PBEsol predicts that Cs2PoCl2Br4 in I4/mmm has a C33 of 16.58 GPa, a C44 of 6.93 GPa, a Poisson's ratio (Voigt–Reuss–Hill average) of 0.265, a longitudinal wave velocity of the polycrystalline aggregate of 2.037 km s⁻¹, a shear sound speed (polycrystalline) of 1.151 km s⁻¹ and a Debye temperature from elastic constants of 116.2 K.

HSE06 predicts that Au substituting for Si in SiO2 in P6322 (1 in 12) has a substitutional energy of 13.98 eV.

HSE06 gives a neutral calcium antisite on the aluminum site in CaZn2Al2 in I4/mmm (calculated in a cell of 25 atoms) a DOS near EF (about ±0.4 eV) of 0.302 states/eV per atom.

r2SCAN predicts that stannite Cu2HgSiTe4 has a computed largest energy gap near the Fermi level of 0.287 eV and a computed energy of the lowest unoccupied state relative to the highest occupied state of 0.287 eV.